First-principles data

a-InGaZnO₄, Ga atom (bonded to 5 O; to 4 O without the defect; 2.59 Å from the defect) at an O vacancy holding one H (charge -1; as H on metal; the missing O was bonded to 1 In, 1 Ga and 1 Zn; nearest metals In at 1.5 Å, Ga at 1.6 Å, Ga at 2.6 Å, Ga at 3.5 Å and Ga at 3.6 Å)
functional: LAK on r2SCAN geometries
remark: such values missed their lab check; a learned potential made the glass; the structure isn't a minimum in HSE06; metals trap two of the electrons, and in HSE06 such forms are almost never as stable as charge +1
quadrupole coupling C_Q of ⁷¹Ga: 30.5 MHz

adsorbed CH₂ on the Mo–Si-terminated t-MoSi₂(110) surface (t = tetragonal)
functional: rev-vdW-DF2
remark: this method missed its lab check
formation energy (against CH4(g) and H2(g)): 0.57 eV

AlAs [F4̄3m], ISF lying in the (111) plane, under 3% compressive strain along the plane's normal, counting the work against that constant stress
functional: LDA on r2SCAN geometries
step in an electron's potential energy across the fault (going towards the cation face): 0.064 eV

cubic Y2O3 [Ia-3], interstitial P
functional: DD-RSH-CAM
distance from the P atom to its nearest neighbour, O (charge +5): 1.52 Å
distance from the P atom to its nearest neighbour, O (charge +3): 1.59 Å
distance from the P atom to its nearest neighbour, O (charge +1): 1.63 Å
distance from the P atom to its nearest neighbour, O (charge -1): 1.66 Å
distance from the P atom to its nearest neighbour, Y (charge -3): 2.48 Å